When MgZn3Se2Te2 [C2, No. 5] is calculated with HSE06 (remark: doubtful: it includes the strain energy of another functional's geometry), the enthalpy of mixing ΔH_mix from the I-42d end members Zn2SeTe and Mg2SeTe is 7.504 meV atom⁻¹.